Simulation summary

5-atom Ta cluster on the Pt(111) surface (putative global minimum, unreacted with the surface) was studied in DFT-PBEsol (remark: the same calculation in r2SCAN+rVV10 missed its lab check; rests on an intact structure that is metastable against reacting with the surface), where its E<sub>b</sub> = [n E<sub>adatom</sub>/slab − E<sub>cluster</sub>/slab − (n − 1) E<sub>slab</sub>]/n equals -0.35 eV, its single-atom removal energy, referenced to an isolated adatom on the surface equals -0.23 eV, its energy per atom relative to the bulk metal equals 0.56 eV, its cohesive energy per atom of the adsorbed cluster, including its bonding to the surface, vs. free atoms (positive = bound) equals 8.37 eV and its fragmentation energy into adsorbed clusters of 3 and 2 atoms equals 0.46 eV.

the short-circuited Ru(0001)/Pca2_1-ZrO<sub>2</sub>(111)/Ru(0001) heterostructure (6 cation planes thick, hcp Ru strained to fit the film, abrupt single-domain model, polarization counted from cubic fluorite, with 1 O added for each outermost cation at its top interface, polarized toward the top interface) was studied in PBEsol with a finer k-mesh on r2SCAN+rVV10 geometries (remark: not checked against measurements; includes any change in the interface's reconstruction), where its uncorrected change in energy on oxygen uptake by the stoichiometric interface, with O<sub>2</sub> at 0 K as reference equals -2.54 eV per O added.

the gas-phase dissociative ionization e⁻ + Hf(NMe2)3(OiPr) → Hf(NMe2)2(OiPr) + NMe2⁺ (rearranged) + 2 e⁻ was studied in PBE0-D3(BJ)//ωB97X-D3(BJ) (remark: not checked against measurements), where its thermochemical threshold at 0 K equals 9.79 eV.

Within LC-ωPBE-D3(BJ)/SMD//B3LYP-D4, the aqueous cleavage of the Ti-O bond of TiF3-OSi(OH)3 (a cluster model of a silicate of Ti) by OH⁻ (3 further explicit waters, etchant at 1 mol/L, hydrolysis) (remark: this method missed its lab check; the metal has fewer neighbors than in many solids, so may react far more easily than its film; the metal may hold too few waters; ωB97M-V's barriers on metals are below measured ones; forms with a further bridge, which can be much lower, were left out) is found to have a ΔG‡ at 25 °C (maximum rise in G from the reactants or any prior minimum) of 19.0 kJ/mol and a log10 of the reaction rate per bond in 1/s from the Eyring equation at 25 °C with 1 M etchant of 9.5.

wurtzite GaN with Be on 4.17% of the cation sites and Si on 4.17% of the cation sites (stress-free, one quasi-random Ga44Be2Si2N48 cell) was studied in r2SCAN+rVV10 (remark: this method missed its lab check), where its ε<sub>∞</sub> perpendicular to c equals 5.29 and its electronic contribution-only relative permittivity ε<sub>∞</sub>,33, 3 ∥ c equals 5.45.

Within transition-state theory on r2SCAN+rVV10, the reaction O-H* + W(NtBu)2(NMe2)2 → O-W(NtBu)2(NMe2)* + HNMe2 (first ligand exchange) on monoclinic HfO<sub>2</sub>(-111) with hydroxyl coverages of 2.3 OH/nm² (terminal) and 2.3 OH/nm² (bridging) (1.31 nm² surface cell) (remark: this method missed its lab check on barriers; a lower path may exist; the products lie above the transition state) is found to have a base-10 logarithm of the rate constant (s⁻¹) at 100 °C, with the adsorbed state as the initial state of 11.3, a base-10 logarithm of the rate constant (s⁻¹) at 200 °C, with the adsorbed state as the initial state of 11.6, a base-10 logarithm of the rate constant (s⁻¹) at 300 °C, with the adsorbed state as the initial state of 11.8 and a base-10 logarithm of the rate constant (s⁻¹) at 400 °C, with the adsorbed state as the initial state of 11.9.

the bcc-W Σ19 (116)[1-10] symmetric tilt grain boundary containing N (interstitial site, solute coverage 1.62 atoms/nm²) was studied in LAK + Landauer transport (remark: the same calculation in r2SCAN missed its lab check on pure metals' clean boundaries; may not be converged), where its increase in resistance-area product over the clean boundary equals -0.25 fΩ m², its specific resistance (resistance × area) equals 1.32 fΩ m², its ⟨R⟩, average electron reflection probability equals 50.6 % and its Landauer conductance per unit cross-sectional area equals 0.3824 ×10¹⁵ S/m².

Within DFT-HSE06, an N dangling bond (backed by two Ga and one Al) near the interface of Si<sub>3</sub>N<sub>4</sub> on the polar faces of Al<sub>0.25</sub>Ga<sub>0.75</sub>N (0.8 Å into the Al0.25Ga0.75N from interface 2, the N face, (000-1), of Al0.25Ga0.75N against Si3N4, total charge 0, reaction: N-H + H′2 → N-H′ + HH′) (remark: one path at one site in one model; more than one step, with one saddle converged; not checked against measurements) is found to have a transition state (TS) energy with the non-interacting neutral passivated defect and H<sub>2</sub> gas molecule as the reference of 2.13 eV.

Within CCSD(T)//ωB97X-D3(BJ), the gas-phase dissociative electron attachment e⁻ + InCl2(NEtMe) → InCl(NEtMe)⁻ + Cl (remark: not checked against measurements) is found to have a thermochemical threshold at 0 K of 1.15 eV.

Within DFT-r2SCAN, an O atom (bonded to 1 Ga and 2 Zn; 3.42 Å from the defect) at interstitial H (charge -1; as a hydroxyl; nearest metals Ga at 2.5 Å, Ga at 2.8 Å, Ga at 2.8 Å, Ga at 2.8 Å and Zn at 3.2 Å) in amorphous GaZnO_x (Ga/Zn = 5/1) (remark: such values missed their lab check; a learned potential made the glass; metals trap two of the electrons) is found to have a ¹⁷O quadrupolar coupling constant C_Q of 5.39 MHz and an asymmetry η<sub>Q</sub> of the quadrupole coupling tensor of 0.67.

An O atom (bonded to 4 In; 3.35 Å from the defect) at interstitial H (charge -1; as a hydroxyl; nearest metals In at 2.3 Å, In at 2.7 Å, In at 2.7 Å, In at 2.8 Å and In at 3.1 Å) in In<sub>2</sub>O<sub>3</sub> with an amorphous structure was studied in LAK on r2SCAN geometries (remark: such values missed their lab check; a learned potential made the glass; it may ionize in a larger cell; metals trap two of the electrons, and in HSE06 such forms are almost never as stable as charge +1; includes a lasting rearrangement of the glass; the sign means little, as η is near 1), where its ¹⁷O quadrupolar coupling constant C_Q equals -2.35 MHz.

Within optB88-vdW//rev-vdW-DF2, the reaction SiH3CH3* → CH3* + SiH3* on Si-terminated tetragonal MoSi2(112) precovered with 6.5 CH3 per nm² (1.24 nm² cell) (remark: not checked against measurements; the surface itself rearranges; the layer rearranges into a lower form than its reference; the layer rearranges into a higher form than its reference, and a lower one may exist; the layer has a lower arrangement that the search missed; may include a further rebuilding of the surface) is found to have a ΔE<sub>rxn</sub> (species adsorbed separately) of 0.75 eV.